Simulation summary

BSe (P-3m1, No. 164); rev-vdW-DF2; atomic volume 16.5 Å³/atom
SiC (I2₁2₁2₁, No. 24), -0.5% isotropic strain within the (001) plane; HSE06 hybrid DFT; calculated direct band gap 0.168 eV; vs measured: unstrained SiC (cubic, F-43m): smallest direct gap 6.0 eV (300 K)
BeBiO3 (R3); DFT-LDA; electron band mass 2.11 mₑ
PtCu₃Ag₂ (P-3m1, No. 164); DFT-LDA; E_form 0.03 eV atom⁻¹
InVSe2 (P-6m2), +2.25% shear strain between [0001] and [1-100]; r2SCAN meta-GGA (remark: without LO-TO splitting); highest-frequency Γ mode without LO–TO splitting 378 cm⁻¹
Rb₂AgInCl₆ (Fm-3m, No. 225), same cell size and shape as Rb₂AgGaCl₆; r2SCAN meta-GGA (remark: without LO-TO splitting); highest-frequency Γ mode without LO–TO splitting 335 cm⁻¹
LaNiMnGe₂ (F222, No. 22); MACE-MPA-0 (machine-learned potential); atomic volume 18.5 Å³/atom
CuAu-ordered CuInS₂ (P-4m2, No. 115); vdW-DF2; elastic-constant Debye temperature TD 263.7 K; vs measured: CuInS2 (I-42d): Debye temperature 264 K (bulk)
ZrMnZn4 (F-43m); DFT (PBEsol); incompressibility 124 GPa
SbAsS₂F₂ (Pmn2₁, No. 31); rVV10; lowest optical phonon frequency at Γ (imaginary shown as negative) -147.1 cm⁻¹
TaAgCu₄ (F-43m, No. 216); DFT (PBEsol); atomic volume 13.0 Å³/atom
SrAgSi₃ (I4mm, No. 107), -1.2% isotropic strain within the (110) plane; r2SCAN+D3(BJ); average DOS within approximately ±0.2 eV of the Fermi level 0.223 states/eV per atom; elastic strain energy 2.208 meV/atom; average in-plane stress (tensile positive) -1.573 GPa